Simulation summary

formula  system  functional  result
bare GaN (10-10) substrate  surface Ga atom (bonded to 3 N, and to N of the adsorbate; 0.1 Å below the adsorbate-free surface's top heavy atom) beside intact adsorbed aniline, surface coverage 1.01 nm⁻²  r2SCAN on r2SCAN+rVV10 geometries  Bader charge of Ga (ground state) 1.59 e; Bader charge of Ga (with the core hole, counting its charge) 1.91 e
monoclinic Ga2O3  pair made of carbon incorporated on the oxygen sublattice and carbon incorporated on the oxygen sublattice, charge -2, on the O site with 3 Ga at 1.84 to 1.94 Å, atom: Ga with 1 C at 1.96 Å and 5 O at 1.99 to 2.28 Å, 2.0 Å from the defect  r²SCAN  Bader charge of Ga (ground state) 1.74 e; change in the Bader charge of Ga (from the perfect crystal) -0.26 e